DFT results

r2SCAN+rVV10 with HSE06 band edges predicts that a S antisite on the Cd site in Cd2SeS (space group P-4m2, tetragonal) (under the most favorable growth conditions for the defect) has a defect formation energy at mid-gap of 2.08 eV.

hybrid DFT (HSE06) predicts that the (100) surface of FePdTeO6 (space group P42nm) (ending in O over 2 O, from the bulk band edges) has a valence band maximum below the vacuum level of 7.8 eV.